Formula  Space group  Case  Method  Remark  Result
amorphous ternary oxide containing indium and zinc in a mole ratio of 1 to 5  -  O atom (bonded to 4 Zn; 3.46 Å from the defect) at interstitial H (charge -1; as a hydroxyl; nearest metals Zn at 2.5 Å, Zn at 2.5 Å, Zn at 2.6 Å, Zn at 2.7 Å and In at 2.9 Å)  HSE06 on r²SCAN geometries  such values missed their lab check; a learned potential made the glass; it may ionize in a larger cell; metals trap two of the electrons, and in HSE06 such forms are almost never as stable as charge +1; includes a lasting rearrangement of the glass  ¹⁷O quadrupole coupling constant (C_Q) -0.74 MHz
wurtzite AlN  -  point defect Mn_{Al}, spin state with total moment 4 μB for defect charge 0 and 5 μB for defect charge -1  HSE06 hybrid DFT  such values missed their lab check  emission bandwidth at 0 K for electron capture by a center of charge 0 0.61 eV; PL band width W(0 K) for hole capture by the -1 state 0.55 eV
monoclinic HfO2  -  Al_{Hf}-Ta_{Hf}, charge -1, spin 1/2, about C1 symmetry, nucleus: O with 1 Ta at 2.02 Å and 2 Hf at 2.09 to 2.12 Å, 2.02 Å from the atom with the most spin  PBEsol on HSE06 geometries  -  ¹⁷O Fermi contact term 3.39 MHz; uniaxial hyperfine constant b of the oxygen-17 nucleus (A∥ = a + 2b) -2.57 MHz; eQV_zz/h at the ¹⁷O nucleus -1.31 MHz; Voronoi spin population of the atom 0.026 electrons
elementary step Al(CH3)2Cl* → Al(CH3)2* + Cl* at the Al/Ru-terminated (110) surface of RuAl  -  -  RPBE//rev-vdW-DF2  this method puts whole depositions too far uphill  reaction energy E_rxn, non-interacting separate adsorbates -0.02 eV
Si2N2O  -  recoiling Si atom, sinoite structure, axes c < b < a, bonded to 3 N and 1 O, 200-atom cell at 0 K, kicked along [0.4 -1 0.14], 32° from pointing at a bonded neighbour, on a line that passes 0.5 Å from the Si atom 3.0 Å ahead, one trajectory after a recoil of 56.3 eV  r2SCAN meta-GGA  not checked against measurements  stored energy of the relaxed damage 4.91 eV
hydroxylated α-Al2O3(1-102), with 4.1 terminal OH and 4.1 bridging OH per nm²  -  Cl atom (bonded to Al of the surface; accepting an H bond from O) of reacted HCl (split into Cl (on Al) and H (on O)), coverage 0.82 per nm²  HSE06 ΔSCF on r²SCAN+rVV10 geometries  not checked against measurements; other products may be lower  Cl 2p3/2 binding energy shift relative to Cl bonded to H in gas-phase HCl -3.96 eV
Ni(tmeda)Cl2 adsorbed on Al-terminated NiAl(100)  -  tmeda: tetramethylethylenediamine  rev-vdW-DF2  some starts fell apart, so it may be short-lived  ΔZPE of adsorption -0.03 eV; net atoms-in-molecules (AIM) charge of the adsorbate -2.38 e; adsorption-induced work function shift Δφ for a surface area of 1.49 nm² per adsorbate -1.02 eV; highest harmonic wavenumber of the adsorbate 3071 cm^-1
zircon-type ZrSiO4  -  Al_{Si}-Al_{Si}, charge -1, spin 1/2, about Cs symmetry, nucleus: Si with 4 O at 1.62 to 1.63 Å, 3.55 Å from the atom with the most spin, mean of 2 alike  HSE06 hybrid DFT  this charge is never the stable one; the isotropic part lacks core polarization  ²⁹Si HFC Axx (principal value of smallest magnitude) 0.45 MHz; ²⁹Si hyperfine parameter A2 (principal values ordered by magnitude) 1.32 MHz; ²⁹Si HF tensor principal value Aii (largest in magnitude) 1.39 MHz
gas-phase dissociative electron attachment e⁻ + InMe3(NCMe) → InMe2(NCMe) + CH3⁻  -  NCMe: acetonitrile  CCSD(T)//ωB97X-D3(BJ)  not checked against measurements  thermodynamic threshold energy at 0 K 2.78 eV
Mo–O bond cleavage in MoO2(OH)-OMoO2OH (a cluster model of MoO3) by OH⁻ in aqueous solution  -  without additional explicit water molecules, etchant 1 mol L⁻¹, hydrolysis route  r²SCAN-D4/SMD//B3LYP-D4  this method missed its lab check; the metal has fewer neighbors than in many solids, so may react far more easily than its film; the metal may hold too few waters; with so few waters the barrier may be far off; ωB97M-V's barriers on metals are below measured ones; forms with a further bridge, which can be much lower, were left out  Gibbs free energy of activation ΔG‡ at 25 °C for the greatest climb from the reactants or any previously reached minimum 21.8 kJ mol⁻¹; log10(k_Eyring/s⁻¹) per bond at 25 °C with 1 mol/L etchant 9.0
TiSi2  Fddd  Ir diffusing by the vacancy mechanism, starting from Ir_Si + V_Si, lowest-energy pair with Ir moved to the Ti site, axes a < b < c  optB86b-vdW on r²SCAN geometries  not checked against measurements; the host rearranges differently round the pair and the lone vacancy  vacancy–solute binding energy, positive for attraction 1.17 eV
cubic BAs  -  point defect Nb_{B}  HSE06 hybrid DFT  -  ZPL (e⁻ capture at q = +1) 1.13 eV
monoclinic Ga2O3  -  Ca_{Ga}-Vac_{O}, charge +2, spin 1/2, on the Ga site with 4 O at a mean 1.84 Å and the O site with 3 Ga at a mean 1.91 Å, about C1 symmetry, nucleus: O with 2 Ga at 1.90 to 2.06 Å and 1 Ca at 2.34 Å, with the most spin  HSE06 hybrid DFT  -  oxygen-17 hyperfine interaction tensor eigenvalue closest to zero 66.5 MHz; intermediate-magnitude principal value of the ¹⁷O hyperfine tensor 68.9 MHz; ¹⁷O A-tensor eigenvalue of largest magnitude -309 MHz; core contribution to the ¹⁷O Fermi contact term 107 MHz
amorphous Hf2Si2O5N2  -  reaction Si-O + HBr → Si-Br + H-O of one molecule with one Si-O bond, at one 1.67 Å bond picked as typical, with the attacked Si bonded to 2 O and 2 N, and the leaving O to 2 Si at an angle of 129° to the bond  rev-vdW-DF2 on r²SCAN+rVV10 geometries  not checked against measurements; a learned potential made the glass; other bonds change too; the search is unsure in glasses with a metal  initial-state energy (molecule next to the bond) referenced to the free gas and the bare glass 1.95 eV
wurtzite GaN  -  point defect Ta_{i}, spin state with total moment 1 μB for defect charge +2 and 0 μB for defect charge +1, metastable form of the defect at charge +2  HSE06 + one-dimensional multiphonon theory  the same atoms are lower as another defect; such values missed their lab check badly, and real capture can be far faster  σn (direct multiphonon, 300 K, q = +2) 1.2e-14 cm²; σn (direct multiphonon, 150 K, q = +2) 1.3e-14 cm²; σn (direct multiphonon, 450 K, q = +2) 1.3e-14 cm²; direct multiphonon electron capture coefficient at 300 K for the defect in charge state +2 3.1e-07 cm³/s; thermal activation energy of σn near 300 K, electron capture at q = +2 0.00 eV
cubic ZnS (F-43m) doped with I on 1.56% of the S sites (4.0×10²⁰ cm⁻³)  -  periodically repeated neutral dopants, lattice constants fixed at the undoped r2SCAN values, no SOC  TASK on r²SCAN geometries  not checked against measurements  dopant-induced VB edge shift (host-core reference) -0.013 eV; valence-band-edge spectral weight after doping 98 %; I-projected weight of the valence-band edge 0.7 %; shift of the conduction band minimum on doping, referenced to the host atomic cores -0.056 eV; remaining spectral weight at the bottom of the conduction band 96 %; I contribution to the conduction band minimum 0.3 %
InGaZnO4  P2/m  Al_{Zn}-Li_{Zn}, Ga and Zn ordered in rows, charge +1, spin 1/2, about C1 symmetry, nucleus: In with 6 O at 2.15 to 2.26 Å, 3.12 Å from the atom with the most spin  HSE06 hybrid DFT  -  e²Qq/h of ¹¹⁵In 206 MHz; quadrupolar asymmetry parameter ηQ 0.54; Voronoi spin population of the atom -0.003 electrons; local s-channel spin population (PAW-sphere projection) -0.001 electrons; net p-electron spin within the atom's projector augmented-wave sphere -0.002 electrons
rutile TiO2  -  point defect Mg_{Ti}, spin state with total moment 1 μB for defect charge -1 and 0 μB for defect charge -2  DD-r²SCAN  one charge is never the lowest (negative U); depends on the cell's size; from an extrapolated curve; such barriers missed their lab check, and real ones can be far lower  non-radiative electron-capture barrier by Marcus theory, starting from charge state -1 0.54 eV
bond cleavage in NH3* yielding NH2* and H* on the (10-15) facet of Ru after preadsorption of 1.8 C5H4Et per nm²  -  periodic surface cell of 1.69 square nanometres  harmonic transition-state theory on r²SCAN+rVV10//rev-vdW-DF2  the same calculation in rev-vdW-DF2 missed its lab check on clean surfaces' barriers; any barrier to entering the layer is left out  log10(sr) at 300 °C, with sr the reactive sticking coefficient without blocking by the layer -0.2
In2O3 (Ia-3) with Nb on 1.56% of the In sites (4.8×10²⁰ cm⁻³)  -  periodic array of neutral dopants, site beside 6 O, at the undoped r2SCAN lattice, site symmetry 2, no spin-orbit coupling  r2SCAN meta-GGA  the same calculation in HSE06 missed its lab check  theoretical band gap change of the undoped host at the same electron concentration in a jellium background -0.020 eV; upward shift of the absorption onset energy (pristine host, same electron density, uniform neutralising background) 1.206 eV; electron optical effective mass (undoped host, same electron concentration, jellium background) 0.388 m_0; bare plasma energy of the jellium-doped host at the same electron density 1.84 eV
the transition state of the gas-phase ligand exchange WO(C2H5)F3 + Zn(C2H5)2 → WO(C2H5)2F2 + Zn(C2H5)F  -  singlet path  ωB97X-D3(BJ)  -  breaking W–F bond length 1.93 Å; Mayer bond order for the W-F bond being cleaved 0.78; breaking Zn–C bond length 1.99 Å; Mayer bond order for the Zn-C bond being cleaved 0.87; length of the developing tungsten–carbon bond 3.03 Å; MBO(W···C) for the bond being formed 0.13
fluorinated (111)-oriented bixbyite Y2O3 surface with 3.1 μ-F per nm²  -  O atom (in C5H7O2; bonded to C, and to 2 Y of the surface) of reacted acetylacetone (enol) (split into C5H7O2 (on Y) and H (on O)), coverage 0.52 × 10¹⁴ cm⁻²  HSE06 ΔSCF on r²SCAN+rVV10 geometries  not checked against measurements; other products may be lower  core-level shift (CLS) of O 1s with respect to O bound to C in the free acetylacetone molecule -0.75 eV
the aqueous cleavage of the Zr-N bond of ZrF3-NH2 (a cluster model of the oxidised surface of a nitride of Zr) by HF with H3O⁺  -  3 further explicit waters, etchant at 1 mol/L, its parts already together, a path on which the metal first binds the new group  LC-ωPBE-D3(BJ)/SMD//B3LYP-D4  this method missed its lab check; the metal has fewer neighbors than in many solids, so may react far more easily than its film; the metal may hold too few waters; ωB97M-V's barriers on metals are below measured ones  Gibbs free energy of activation ΔG‡ at 25 °C for the greatest climb from the reactants or any previously reached minimum 56.5 kJ mol⁻¹; log10 of the Eyring rate constant per bond (s⁻¹) at 25 °C and 1 M preassociated etchant 2.9
oxidation of the Ge-Ge bond in the Ge(GeH3)3-GeH3 cluster (a model for germanium) by H2O2 in the presence of F⁻ in aqueous medium  -  +3 explicit H2O, [preassociated etchant] = 1 M, one-step oxidation  LC-ωPBE-D3(BJ)/SMD//B3LYP-D4  this method missed its lab check; ωB97M-V's barriers for Ge and SiGe are far above those from measured etch rates  Gibbs free energy of activation ΔG‡ at 25 °C for the greatest climb from the reactants or any previously reached minimum 186.0 kJ mol⁻¹; log10 of the Eyring rate constant per bond (s⁻¹) at 25 °C and 1 M preassociated etchant -19.8
solid Fe(C8H15N2O)2 (C8H15N2O has SMILES CC([O-])=C(C)N=NC(C)(C)C)  -  molecular crystal, space group P21, 6 formula units per primitive cell  rev-vdW-DF2  this method missed its lab check on differences between like compounds; this functional's sublimation energies depend on the pseudopotentials  static-lattice sublimation energy 127.0 kJ mol⁻¹; enthalpy of sublimation at 298 K, estimated as the static sublimation energy minus 2RT 122.0 kJ mol⁻¹; intermolecular cohesive energy (molecules fixed in their crystal conformation) 136.2 kJ mol⁻¹; negative of the intramolecular strain energy in the crystal -9.2 kJ mol⁻¹
O in place of N at the 180° domain wall on (11-20) in wurtzite GaN  -  the armchair inversion boundary, charge +1, one defect per 114 Å² of wall, wall moving held flat  r²SCAN+rVV10  not checked against measurements; uncorrected for its images' field, which can attract the wall  domain-wall step barrier through the defect, easier direction 2.112 eV; domain-wall step barrier through the defect, harder direction 2.112 eV; overall activation energy for the domain wall to cross the defect, easier direction 2.431 eV; overall migration barrier of the domain wall past the defect in the harder direction 2.431 eV
amorphous ternary oxide containing indium and zinc in a mole ratio of 2 to 1  -  O atom (bonded to 1 In and 3 Zn; 3.83 Å from the defect) at interstitial H (charge +1; as a hydroxyl; nearest metals Zn at 2.4 Å, In at 2.5 Å, Zn at 2.5 Å, In at 2.9 Å and Zn at 3.1 Å)  r2SCAN meta-GGA  such values missed their lab check; a learned potential made the glass  ¹⁷O quadrupole coupling constant (C_Q) 2.12 MHz; ηQ 0.66
second transition state in the aqueous cleavage of the Si-N bond of SiF2-NH in the ring SiF2NH(SiH2NH)2 (a cluster model of silicon nitride) by water (helped by H3PO4)  -  3 further explicit waters, etchant at 1 mol/L, associative path; at this point: H transfer  ωB97M-V/SMD//B3LYP-D4  -  Wiberg bond index (WBI) for the Si-N bond to the departing group 0.76; IAO partial charge of the central Si 1.89 e; IAO charge on the leaving N -1.17 e
p(2×2) asymmetric-dimer phase of clean Si0.5Ge0.5(100)  -  surface Si atom (bonded to 2 Ge, and to O and Ru of the adsorbate; 0.1 Å below the adsorbate-free surface's top heavy atom) beside reacted RuO4 (split into ORu (on Ge and Si), 2 × O (on Ge and Si) and O (on Si)), coverage 0.82 × 10¹⁴ cm⁻²  HSE06 ΔSCF on r²SCAN+rVV10 geometries  its lab check passed, but had no case like this; one random arrangement of the alloy; other products may be lower  Si 2p3/2 binding energy (referenced to the vacuum level of the adsorbate-free surface, calibrated to one measured line) 105.37 eV; binding energy offset of the silicon 2p3/2 photoemission peak from the substrate's own peak 1.15 eV
gaseous Ti(NHMe)(NMe2)3  -  name: tris(dimethylamido)(methylamido)titanium  ωB97M-V//ωB97X-D3(BJ)  -  nitrogen 2p content of the orbital vacated by vertical electron removal 71 %; hydrogen 1s content of the orbital vacated by vertical electron removal 16 %; titanium 3d content of the orbital vacated by vertical electron removal 8 %; RMS radius of the orbital vacated by vertical ionization 1.8 Å
diamond cubic Si  -  Al_{Si}-Fe_{i}, spin state with total moment 4 μB for defect charge +1 and 3 μB for defect charge 0  DD-r²SCAN  such values missed their lab check  emission bandwidth at 0 K for electron capture by a center of charge +1 0.10 eV
amorphous ternary oxide containing gallium and zinc in a mole ratio of 2 to 1  -  Ga atom (bonded to 4 O; to 5 O without the defect; 2.30 Å from the defect) at an O vacancy holding two H (charge +2; as one H on metal and a hydroxyl; the missing O was bonded to 2 Ga and 2 Zn; nearest metals Ga at 1.7 Å, Ga at 2.3 Å, Zn at 2.4 Å, Zn at 2.5 Å and Ga at 3.5 Å)  LAK on r²SCAN geometries  such values missed their lab check; a learned potential made the glass  ⁷¹Ga C_Q -15.3 MHz